DFT results

| Formula | Symmetry | Functional | Line resistivity at 8 nm linewidth and 300 K (square cross-section) [μΩ-cm] |
|---|---|---|---|
| Fe5Co5Al6Si4 | I-4 | DFT (PBEsol) | 37.3 |